DFT results

rhombohedral CrF3 [R-3c], (10-10) face, 7.1 Å slab / PET-OMat-S (machine-learned potential) / surface energy γ 1.13 J/m²
trigonal Zn2CdO3 [P3m1], (11-20) face, 10.1 Å slab / PBE / surface energy γ 0.63 J/m²
hexagonal NbZr2HfN4 [P-6m2], (11-20) face, 6.2 Å slab / PBEsol / surface energy γ 2.66 J/m²
cubic PtCu3 [Pm-3m], (111) face, 4.3 Å slab / RPBE (remark: doubtful: it includes the strain energy of another functional's geometry) / surface energy γ 1.20 J/m²